{"compound": "clean Mo(110) vs. amorphous SiO2 with 4.1 OH/nm²", "system": "initial uptake of tricarbonyl(trimethylenemethane)ruthenium after the inhibitor 3-hexyne (100 Pa; a full layer wherever it stays), under 10 Pa of precursor", "method": "transition-state theory on rev-vdW-DF2//r2SCAN+rVV10 (no better than guessing on published processes)", "remark": "this method missed its lab check on sticking probabilities; first steps on ideal surfaces, not a film's selectivity; one patch of a glass that a learned potential made; the reference surface relaxed to a lower form; the slab has a lower form; this approach missed its lab check on selectivity; uptake on Mo(110) is rough", "log10 of the relative uptake rate on Mo(110) versus SiO2 at 150 °C": -15.9}